Computed values

[r2SCAN+U] Ba2Co3F10 (C2/m, no. 12): energy above hull = 0.0 meV/atom, density = 5.17 g/cm³
[r²SCAN] Mg4HfAu5 (P4/mmm): interband ε2 (3 eV) = 6.3, interband ε2 (5 eV) = 4.6
[r²SCAN] URuH6 (R-3m): sizes of spin moments (with spin-orbit coupling, U) = 1.70 μB, net spin moment (with spin-orbit coupling) = 1.91 μB per formula unit
[r2SCAN+rVV10] Al(OH)2I·2H2O (C2/c): hole mass (along b) = 7.5 m_e, hole mass (along c) = 8.8 m_e, hole mass (normal to the bc plane) = 18 m_e
[HSE06] C5H4BrNO3 (Pna21, no. 33): computed least direct gap = 3.30 eV, computed band gap with spin-orbit coupling = 3.29 eV
[HSE06] PtInS (Pmn21, no. 31): computed band gap with spin-orbit coupling = 0.00 eV
[r²SCAN] BaIrPdGe2 (I-4m2, no. 119): colour CIELAB (L*) = 75, colour CIELAB (a*) = -2, colour CIELAB (b*) = 11, colour CIELAB (C*) = 11
[r²SCAN] Hf2PtZn (P4/mmm, no. 123): reflectance (450 nm) = 46 %, reflectance (550 nm) = 56 %, reflectance (633 nm) = 58 %, reflectance (650 nm) = 58 %
[r2SCAN+U+rVV10] RbTlMnBr4 (P21/m, no. 11): sizes of spin moments (with spin-orbit coupling, Mn) = 4.38 μB
[HSE06] CsCu2VBr8 (C2/m): computed least direct gap = 0.72 eV
[r²SCAN] KNiAu3(CN)6 (P312, no. 149): site moments (Ni) = 1.68 μB
[r2SCAN shifted to the HSE06 gap] Tl3AgBe2F8 (P-3m1, no. 164): refractive index at long wavelengths = 1.74, electronic permittivity = 3.01, refractive index at 589 nm = 1.76, birefringence at long wavelengths = 0.008, birefringence at 589 nm = 0.010, Abbe number = 36
[r²SCAN] CoSn2 (C2/m, no. 12): mean interband ε2 from 800 to 2500 nm = 38
[r²SCAN] Y2Pt4GaSn3 (P-4m2, no. 115): computed band gap with spin-orbit coupling = 0.00 eV
[r²SCAN] Y6SnS5 (C2/m): mean Bader basin volume (Y) = 15.7 Å³, mean Bader basin volume (Sn) = 37.6 Å³, mean Bader basin volume (S) = 28.0 Å³
[r2SCAN+rVV10] C11H13NO (P21): energy above hull = 142 meV/atom, cohesive energy = 4.86 eV/atom, density = 1.30 g/cm³
[HSE06] Na2TlRhCl6 (R3, no. 146): computed band gap = 2.97 eV
[r²SCAN] La12Co6Si (Im-3, no. 204): Curie Weiss temperature = 188 K
[r2SCAN+rVV10] BaAu2BiSb (P21/m, no. 11): quadrupole coupling size (Bi) = 144 MHz, highest NQR line (Bi) = 23.7 MHz, field gradient Vzz (Sb) = -23.3 ×10²¹ V/m², field gradient's asymmetry (Sb) = 0.37, quadrupole coupling size (Sb) = 305 MHz, highest NQR line (Sb) = 89.3 MHz
[r²SCAN] La6YRh4 (P1): mean Bader basin volume (La) = 26.6 Å³, mean Bader basin volume (Y) = 19.7 Å³, mean Bader basin volume (Rh) = 31.3 Å³
[r²SCAN] ZnSc6Se5 (C2/m): states at the Fermi level per eV per atom of its element (Zn 3d) = 0.024, states at the Fermi level per eV per atom of its element (Sc 3d) = 0.61, states at the Fermi level per eV per atom of its element (Se 4p) = 0.052
[r²SCAN] Sc5Sn (Cmmm, no. 65): field gradient Vzz (Sn) = 2.79 ×10²¹ V/m², field gradient's asymmetry (Sn) = 0.83
[r2SCAN shifted to the HSE06 gap] ZrTiO4 (P2/c, no. 13): refractive index at 589 nm (at 18° from c) = 2.26, refractive index at 589 nm (along b) = 2.26, refractive index at 589 nm (at 25° from a) = 2.40 [experimental value: ZrTiO4 (Pbcn): refractive index 2.2 (film, at 500 nm)]
[r²SCAN] Mg2Rh4GaSn (P4/mmm, no. 123): mean Bader basin volume (Mg) = 5.0 Å³, mean Bader basin volume (Rh) = 19.7 Å³, mean Bader basin volume (Ga) = 12.5 Å³, mean Bader basin volume (Sn) = 16.1 Å³